Computed values

wurtzite GaN with Sc on 25% of the cation sites, (0001) film at 0% biaxial strain, one quasi-random Ga36Sc12N48 cell, single domain
functional: DFT-LDA
remark: the same calculation in r2SCAN+rVV10 missed its lab check
d33,f along the film normal: 5.88 pm/V

polar orthorhombic (Pca21) Hf0.5Zr0.5O2 with Al on 6.25% of the cation sites and compensating vacancies on 1.56% of the O sites, (111) film at 0% biaxial strain, one quasi-random Hf15Zr15Al2O63 cell, single domain, axis 1 the long one and 3 along the polarization as counted from fluorite
functional: DFT-LDA
remark: not checked against measurements
d33,f along the film normal: -2.49 pm/V

polar orthorhombic (Pca21) HfO2, (011) film at -2% biaxial strain, single domain, axis 1 the long one and 3 along the polarization as counted from fluorite
functional: r²SCAN+rVV10
remark: not checked against measurements
d33,f along the film normal: -0.64 pm/V

polar orthorhombic (Pca21) HfO2 with Ca on 3.12% of the cation sites and compensating vacancies on 1.56% of the O sites, (111) film at -3% biaxial strain, one quasi-random Hf31CaO63 cell, single domain, axis 1 the long one and 3 along the polarization as counted from fluorite
functional: DFT (PBEsol)
remark: not checked against measurements
d33,f along the film normal: -4.19 pm/V

polar o-phase of Hf0.5Zr0.5O2 (Pca2₁), (111) thin film under +3% epitaxial strain, equal biaxial, one Hf16Zr16O64 SQS supercell, single-domain, Cartesian 1 along the longest lattice vector of the polar cell, 3 along +P with fluorite as the zero of polarization
functional: DFT (r2SCAN)
remark: not checked against measurements
d33,f along the film normal: -0.43 pm/V

polar orthorhombic (Pca21) ZrO2 with Ce on 12.5% of the cation sites, (001) thin film under +2% epitaxial strain, equal biaxial, one Zr28Ce4O64 SQS supercell, single-domain, Cartesian 1 along the longest lattice vector of the polar cell, 3 along +P with fluorite as the zero of polarization
functional: r²SCAN+rVV10
remark: not checked against measurements
d33,f along the film normal: -7.65 pm/V

Ba-substituted polar orthorhombic ZrO2 with Ba on 3.12% of cation sites and 1.56% of the O sites vacant to compensate it, (001) thin film under -1% epitaxial strain, equal biaxial, one Zr31BaO63 SQS supercell, single-domain, Cartesian 1 along the longest lattice vector of the polar cell, 3 along +P with fluorite as the zero of polarization
functional: DFT-LDA
remark: not checked against measurements
d33,f along the film normal: -4.39 pm/V

Li and Sc co-doped wurtzite ZnO (25% and 25% of cation sites, respectively), zero stress, one Zn24Li12Sc12O48 special quasirandom structure (SQS), single-domain
functional: DFT (PBEsol)
remark: the same calculation in r2SCAN+rVV10 missed its lab check
effective piezoelectric coefficient d33,f of a clamped film along c: 27.14 pm/V

Zn and Hf co-doped wurtzite AlN (16.7% and 16.7% of cation sites, respectively), (0001) film, -3% biaxial strain, one Al32Zn8Hf8N48 SQS, single-domain
functional: r²SCAN+rVV10
remark: this method missed its lab check
d33,f along the film normal: 4.14 pm/V

Pca2₁ ZrO2 with an uncompensated oxygen-vacancy concentration of 3.12% of the O sublattice, film orientation: (111), biaxial strain: +2%, cell: Zr32O62, single domain, long axis: 1, polarization direction (fluorite reference): 3
functional: DFT (PBEsol)
remark: not checked against measurements
d33,f along the film normal: -0.72 pm/V

Zn-substituted polar orthorhombic Hf0.5Zr0.5O2 with Zn on 3.12% of cation sites and 1.56% of the O sites vacant to compensate it, (001) thin film under +2% epitaxial strain, equal biaxial, one Zr16Hf15ZnO63 SQS supercell, single-domain, Cartesian 1 along the longest lattice vector of the polar cell, 3 along +P with fluorite as the zero of polarization
functional: DFT (r2SCAN)
remark: not checked against measurements
d33,f along the film normal: -5.49 pm/V

polar orthorhombic (Pca21) Hf0.5Zr0.5O2 with Sn on 6.25% of the cation sites, (001) thin film under +2% epitaxial strain, equal biaxial, one Hf15Zr15Sn2O64 SQS supercell, single-domain, Cartesian 1 along the longest lattice vector of the polar cell, 3 along +P with fluorite as the zero of polarization
functional: DFT (PBEsol)
remark: not checked against measurements
d33,f along the film normal: -6.98 pm/V